Calculated properties

DFT (r2SCAN) predicts that Si4Ge2CSn [P3m1] (P3m1 ordering, 8% unlike pairs) (remark: doubtful: it includes the strain energy of another functional's geometry) has an energy difference ΔE with respect to the P3m1 arrangement having 31% dissimilar-atom pairs of -53.06 meV/atom.
DFT-PBE gives Mo2SSe2Te [P3m1] (P3m1 order with 27% unlike pairs) (remark: doubtful: it includes the strain energy of another functional's geometry) an energy difference ΔE with respect to the P3m1 arrangement having 31% dissimilar-atom pairs of -2.738 meV/atom.